Relaxed structures from a DFT study of HfCp2Cl adsorbed on Si-terminated HfSi(210) (axes b < c < a)

They can include metastable forms and reference structures, such as a clean host or a free molecule. Learned potentials proposed many of the starting structures, and made any amorphous part.

A slab (C10ClH10Hf49Si48), relaxed in rev-vdW-DF2 with the first 40 atoms held:
118
Lattice="14.6273 0 0 -0.3528 14.6231 0 0 0 25" pbc="T T F"
Si 0.354 1.42 6
Si 6.852 2.216 6
Si 11.236 5.076 6
Si 3.107 5.872 6
Si 7.491 8.732 6
Si 13.99 9.527 6
Si 3.746 12.387 6
Si 10.244 13.183 6
Hf 12.425 0.544 6.156
Hf 2.293 3.295 6.156
Hf 8.68 4.2 6.156
Hf 13.176 6.951 6.156
Hf 4.935 7.856 6.156
Hf 9.431 10.607 6.156
Hf 1.19 11.512 6.156
Hf 5.686 14.262 6.156
Hf 9.094 0.878 6.669
Hf 13.59 3.629 6.669
Hf 5.349 4.534 6.669
Hf 9.845 7.285 6.669
Hf 1.604 8.19 6.669
Hf 6.1 10.94 6.669
Hf 12.486 11.846 6.669
Hf 2.355 14.596 6.669
Si 4.535 1.957 6.825
Si 11.034 2.753 6.825
Si 0.79 5.613 6.825
Si 7.289 6.409 6.825
Si 11.673 9.269 6.825
Si 3.543 10.065 6.825
Si 7.928 12.925 6.825
Si -0.201 13.721 6.825
Si 4.901 0.217 8.543
Si 9.285 3.077 8.543
Si 1.156 3.873 8.543
Si 5.54 6.732 8.543
Si 12.038 7.528 8.543
Si 1.795 10.388 8.543
Si 8.293 11.184 8.543
Si 12.677 14.044 8.543
Hf 6.716 2.214 8.745
Hf 7.479 8.605 8.745
Hf 0.343 1.29 8.763
Hf 11.232 4.937 8.767
Hf 2.978 5.86 8.763
Hf 13.858 9.522 8.753
Hf 3.745 12.25 8.764
Hf 10.109 13.174 8.756
Hf 3.39 2.551 9.237
Hf 7.916 5.282 9.224
Hf 14.273 6.21 9.23
Hf 4.174 8.933 9.242
Hf 10.533 9.877 9.243
Hf 0.425 12.589 9.243
Hf 6.785 13.519 9.24
Si 9.057 0.794 9.345
Hf 11.66 1.627 9.254
Si 1.572 8.104 9.345
Si 12.453 11.765 9.348
Si 2.268 14.554 9.349
Si 13.502 3.591 9.384
Si 5.314 4.442 9.387
Si 9.748 7.274 9.379
Si 6.022 10.897 9.361
Hf 4.8 0.213 11.179
Hf 9.273 2.989 11.23
Hf 1.072 3.865 11.188
Si 10.081 5.578 11.181
Hf 5.532 6.652 11.177
Hf 11.957 7.526 11.191
Hf 1.809 10.298 11.185
Hf 8.214 11.193 11.19
Hf 12.687 13.959 11.185
Si 7.368 1.056 11.271
Si -0.099 8.39 11.341
Si 13.815 1.936 11.372
Si 3.64 4.725 11.364
Si 6.361 9.226 11.359
Si 10.785 12.053 11.355
Si 2.596 12.885 11.371
Hf 1.474 0.584 11.617
Hf 2.265 6.985 11.615
Hf 13.146 10.643 11.616
Hf 4.886 11.562 11.632
Hf 9.385 14.293 11.611
Hf 5.995 3.301 11.746
Hf 12.316 4.265 11.695
Hf 8.652 7.892 11.778
Si 3.37 2.387 12.026
Si 7.758 5.285 11.974
Si 14.326 6.066 11.989
Si 10.577 9.749 12.036
Si 11.497 1.611 12.063
Si 4.029 8.951 12.057
Si 0.273 12.602 12.062
Si 6.804 13.375 12.055
H 13.065 4.485 13.751
Hf 9.794 5.369 13.865
H 7.274 1.433 14.116
H 5.127 3.072 14.073
H 12.446 7.079 14.238
C 7.282 2.498 14.334
C 6.166 3.379 14.258
C 12.162 4.844 14.303
Cl 8.781 7.655 14.329
C 11.983 6.213 14.711
C 6.562 4.635 14.775
C 8.356 3.196 14.933
H 5.934 5.52 14.861
H 11.428 2.942 15.205
C 11.452 4.029 15.233
C 7.898 4.526 15.23
H 9.249 2.706 15.309
C 11.147 6.221 15.849
H 8.315 5.208 15.974
C 10.822 4.875 16.171
H 10.8 7.106 16.375
H 10.195 4.55 16.998

A slab (C10ClH10Hf49Si48), relaxed in rev-vdW-DF2 with the first 40 atoms held:
118
Lattice="14.6273 0 0 -0.3528 14.6231 0 0 0 25" pbc="T T F"
Si 0.354 1.42 6
Si 6.852 2.216 6
Si 11.236 5.076 6
Si 3.107 5.872 6
Si 7.491 8.732 6
Si 13.99 9.527 6
Si 3.746 12.387 6
Si 10.244 13.183 6
Hf 12.425 0.544 6.156
Hf 2.293 3.295 6.156
Hf 8.68 4.2 6.156
Hf 13.176 6.951 6.156
Hf 4.935 7.856 6.156
Hf 9.431 10.607 6.156
Hf 1.19 11.512 6.156
Hf 5.686 14.262 6.156
Hf 9.094 0.878 6.669
Hf 13.59 3.629 6.669
Hf 5.349 4.534 6.669
Hf 9.845 7.285 6.669
Hf 1.604 8.19 6.669
Hf 6.1 10.94 6.669
Hf 12.486 11.846 6.669
Hf 2.355 14.596 6.669
Si 4.535 1.957 6.825
Si 11.034 2.753 6.825
Si 0.79 5.613 6.825
Si 7.289 6.409 6.825
Si 11.673 9.269 6.825
Si 3.543 10.065 6.825
Si 7.928 12.925 6.825
Si -0.201 13.721 6.825
Si 4.901 0.217 8.543
Si 9.285 3.077 8.543
Si 1.156 3.873 8.543
Si 5.54 6.732 8.543
Si 12.038 7.528 8.543
Si 1.795 10.388 8.543
Si 8.293 11.184 8.543
Si 12.677 14.044 8.543
Hf 2.971 5.871 8.748
Hf 0.355 1.284 8.757
Hf 6.719 2.209 8.763
Hf 11.235 4.938 8.762
Hf 7.491 8.595 8.757
Hf 13.854 9.52 8.755
Hf 3.742 12.252 8.766
Hf 10.11 13.175 8.761
Hf 11.661 1.624 9.245
Hf 7.912 5.281 9.249
Hf 14.273 6.208 9.24
Hf 4.17 8.933 9.245
Hf 10.528 9.863 9.246
Hf 0.422 12.591 9.238
Hf 6.783 13.522 9.233
Si 9.06 0.794 9.35
Hf 3.386 2.542 9.276
Si 1.563 8.107 9.347
Si 6.021 10.898 9.348
Si 13.512 3.586 9.351
Si 5.312 4.442 9.351
Si 9.766 7.24 9.355
Si 12.447 11.76 9.35
Si 2.268 14.551 9.4
Hf 4.825 0.201 11.204
Hf 9.298 2.987 11.191
Hf 1.064 3.889 11.174
Hf 5.555 6.648 11.181
Hf 11.951 7.528 11.186
Hf 1.803 10.297 11.184
Hf 8.215 11.173 11.179
Hf 12.687 13.949 11.184
Si 13.838 1.917 11.34
Si 3.638 4.767 11.277
Si 7.388 1.077 11.355
Si 10.088 5.575 11.371
Si -0.107 8.39 11.355
Si 6.345 9.23 11.362
Si 10.776 12.044 11.367
Si 2.601 12.882 11.371
Hf 6.009 3.342 11.636
Hf 12.378 4.251 11.618
Hf 2.256 6.996 11.613
Hf 8.634 7.906 11.626
Hf 13.134 10.637 11.62
Hf 4.891 11.555 11.616
Hf 9.405 14.303 11.62
Hf 1.488 0.597 11.789
Si 14.291 6.067 12.044
Si 0.272 12.57 12.021
Si 6.838 13.346 12.013
Si 11.519 1.641 12.061
Si 3.442 2.441 12.053
Si 7.764 5.296 12.075
Si 4.024 8.952 12.063
Si 10.553 9.711 12.06
H 4.973 14.417 13.541
H 0.83 4.131 13.923
H 3.341 5.175 14.013
C 4.997 0.321 14.445
Cl 1.243 0.53 14.35
H 6.422 2.054 14.552
Hf 3.198 2.08 14.715
C 1.567 3.987 14.715
C 2.868 4.559 14.777
C 5.615 1.479 15.006
H 3.1 13.55 15.237
C 3.729 14.424 15.384
C 1.342 3.27 15.918
C 3.447 4.186 16.014
H 0.44 2.72 16.171
C 5.072 1.662 16.302
H 4.432 4.484 16.362
C 4.1 0.642 16.526
C 2.502 3.387 16.722
H 5.358 2.434 17.009
H 3.513 0.503 17.43
H 2.639 2.957 17.71

A slab (C10ClH10Hf49Si48), relaxed in rev-vdW-DF2 with the first 40 atoms held:
118
Lattice="14.6273 0 0 -0.3528 14.6231 0 0 0 25" pbc="T T F"
Si 0.354 1.42 6
Si 6.852 2.216 6
Si 11.236 5.076 6
Si 3.107 5.872 6
Si 7.491 8.732 6
Si 13.99 9.527 6
Si 3.746 12.387 6
Si 10.244 13.183 6
Hf 12.425 0.544 6.156
Hf 2.293 3.295 6.156
Hf 8.68 4.2 6.156
Hf 13.176 6.951 6.156
Hf 4.935 7.856 6.156
Hf 9.431 10.607 6.156
Hf 1.19 11.512 6.156
Hf 5.686 14.262 6.156
Hf 9.094 0.878 6.669
Hf 13.59 3.629 6.669
Hf 5.349 4.534 6.669
Hf 9.845 7.285 6.669
Hf 1.604 8.19 6.669
Hf 6.1 10.94 6.669
Hf 12.486 11.846 6.669
Hf 2.355 14.596 6.669
Si 4.535 1.957 6.825
Si 11.034 2.753 6.825
Si 0.79 5.613 6.825
Si 7.289 6.409 6.825
Si 11.673 9.269 6.825
Si 3.543 10.065 6.825
Si 7.928 12.925 6.825
Si -0.201 13.721 6.825
Si 4.901 0.217 8.543
Si 9.285 3.077 8.543
Si 1.156 3.873 8.543
Si 5.54 6.732 8.543
Si 12.038 7.528 8.543
Si 1.795 10.388 8.543
Si 8.293 11.184 8.543
Si 12.677 14.044 8.543
Hf 7.502 8.593 8.735
Hf 3.74 12.252 8.746
Hf 0.351 1.29 8.751
Hf 6.728 2.198 8.77
Hf 11.227 4.947 8.767
Hf 2.972 5.864 8.762
Hf 13.861 9.513 8.751
Hf 10.098 13.183 8.767
Hf 3.389 2.558 9.242
Hf 7.913 5.279 9.246
Hf 14.27 6.211 9.241
Hf 4.158 8.935 9.22
Hf 0.433 12.594 9.213
Hf 6.786 13.525 9.235
Hf 11.657 1.625 9.251
Si 13.504 3.593 9.35
Si 5.313 4.443 9.349
Hf 10.536 9.864 9.25
Si 6.018 10.9 9.331
Si 2.272 14.564 9.339
Si 9.065 0.786 9.415
Si 9.754 7.249 9.405
Si 1.56 8.107 9.357
Si 12.465 11.754 9.354
Hf 4.818 0.231 11.176
Hf 9.294 2.996 11.197
Hf 1.067 3.878 11.186
Hf 5.54 6.624 11.173
Hf 11.972 7.514 11.184
Si 6.296 9.208 11.18
Hf 1.817 10.305 11.179
Si 10.749 12.042 11.177
Hf 12.67 13.955 11.191
Si 13.827 1.924 11.35
Hf 8.195 11.141 11.281
Si 2.613 12.908 11.337
Si 7.404 1.067 11.376
Si 3.634 4.731 11.367
Si 10.08 5.591 11.38
Si -0.102 8.41 11.378
Hf 1.501 0.613 11.605
Hf 5.999 3.325 11.624
Hf 12.372 4.258 11.623
Hf 2.26 6.988 11.627
Hf 4.862 11.548 11.585
Hf 13.133 10.678 11.681
Hf 8.586 7.922 11.783
Hf 9.415 14.24 11.818
Si 0.317 12.652 11.945
Si 4.031 8.945 12.04
Si 10.588 9.681 12.026
Si 6.744 13.364 12.008
Si 11.518 1.664 12.052
Si 3.414 2.408 12.064
Si 7.755 5.276 12.057
Si 14.301 6.067 12.062
H 6.427 9.091 13.678
H 14.065 10.893 13.686
Hf 10.835 11.686 13.845
C 7.439 9.347 13.973
C 13.162 11.185 14.283
H 7.243 11.54 14.341
H 13.365 13.429 14.33
H 8.328 7.317 14.378
C 8.441 8.407 14.377
C 7.855 10.64 14.363
Cl 9.563 13.826 14.361
C 12.942 12.525 14.765
C 9.442 9.119 15.065
H 12.486 9.216 15.094
C 9.091 10.503 15.071
C 12.484 10.3 15.176
H 10.303 8.665 15.55
H 9.373 11.204 15.863
C 12.117 12.446 15.911
C 11.841 11.078 16.164
H 11.746 13.291 16.485
H 11.231 10.693 16.978

A slab (C10ClH10Hf49Si48), relaxed in rev-vdW-DF2 with the first 40 atoms held:
118
Lattice="14.6273 0 0 -0.3528 14.6231 0 0 0 25" pbc="T T F"
Si 0.354 1.42 6
Si 6.852 2.216 6
Si 11.236 5.076 6
Si 3.107 5.872 6
Si 7.491 8.732 6
Si 13.99 9.527 6
Si 3.746 12.387 6
Si 10.244 13.183 6
Hf 12.425 0.544 6.156
Hf 2.293 3.295 6.156
Hf 8.68 4.2 6.156
Hf 13.176 6.951 6.156
Hf 4.935 7.856 6.156
Hf 9.431 10.607 6.156
Hf 1.19 11.512 6.156
Hf 5.686 14.262 6.156
Hf 9.094 0.878 6.669
Hf 13.59 3.629 6.669
Hf 5.349 4.534 6.669
Hf 9.845 7.285 6.669
Hf 1.604 8.19 6.669
Hf 6.1 10.94 6.669
Hf 12.486 11.846 6.669
Hf 2.355 14.596 6.669
Si 4.535 1.957 6.825
Si 11.034 2.753 6.825
Si 0.79 5.613 6.825
Si 7.289 6.409 6.825
Si 11.673 9.269 6.825
Si 3.543 10.065 6.825
Si 7.928 12.925 6.825
Si -0.201 13.721 6.825
Si 4.901 0.217 8.543
Si 9.285 3.077 8.543
Si 1.156 3.873 8.543
Si 5.54 6.732 8.543
Si 12.038 7.528 8.543
Si 1.795 10.388 8.543
Si 8.293 11.184 8.543
Si 12.677 14.044 8.543
Hf 11.239 4.94 8.747
Hf 0.35 1.285 8.756
Hf 6.716 2.214 8.758
Hf 2.972 5.864 8.766
Hf 7.487 8.599 8.763
Hf 13.853 9.524 8.757
Hf 3.74 12.253 8.761
Hf 10.106 13.179 8.763
Hf 11.655 1.623 9.241
Hf 3.391 2.553 9.239
Hf 14.271 6.212 9.245
Hf 4.168 8.935 9.232
Hf 10.53 9.866 9.249
Hf 0.42 12.591 9.246
Hf 6.783 13.525 9.246
Si 13.508 3.587 9.348
Hf 7.9 5.275 9.274
Si 1.563 8.11 9.347
Si 6.016 10.905 9.35
Si 9.053 0.8 9.351
Si 5.306 4.446 9.401
Si 9.753 7.247 9.35
Si 12.444 11.766 9.355
Si 2.269 14.555 9.351
Hf 4.806 0.225 11.184
Hf 9.304 2.986 11.172
Hf 1.064 3.879 11.184
Hf 5.523 6.656 11.204
Hf 11.953 7.544 11.18
Hf 1.784 10.311 11.178
Hf 8.202 11.196 11.191
Hf 12.678 13.958 11.186
Si 7.377 1.086 11.341
Si 10.118 5.582 11.272
Si 13.831 1.924 11.356
Si 3.629 4.738 11.371
Si -0.113 8.394 11.362
Si 6.338 9.24 11.353
Si 10.77 12.048 11.371
Si 2.594 12.893 11.367
Hf 1.484 0.593 11.62
Hf 12.38 4.254 11.613
Hf 2.247 6.997 11.614
Hf 8.636 7.917 11.637
Hf 13.137 10.651 11.626
Hf 4.885 11.575 11.62
Hf 9.392 14.306 11.62
Hf 6.006 3.331 11.794
Si 11.512 1.64 12.048
Si 3.376 2.404 12.025
Si 7.801 5.329 12.049
Si 3.989 8.987 12.011
Si 14.292 6.067 12.063
Si 10.548 9.718 12.075
Si 0.267 12.613 12.06
Si 6.803 13.383 12.061
H 4.997 7.055 13.522
H 9.534 2.784 14.015
H 10.523 5.316 13.973
Cl 5.978 3.093 14.359
C 5.57 6.798 14.422
H 7.204 8.339 14.437
Hf 7.436 5.125 14.713
C 9.389 3.551 14.777
C 9.927 4.867 14.766
C 6.696 7.512 14.933
H 4.291 5.205 15.309
C 5.128 5.891 15.41
C 8.687 3.373 15.999
C 9.549 5.503 15.973
C 6.942 7.031 16.243
H 8.162 2.472 16.305
H 9.822 6.514 16.263
C 5.989 6.01 16.53
C 8.785 4.576 16.74
H 7.712 7.391 16.918
H 5.905 5.452 17.459
H 8.362 4.754 17.724
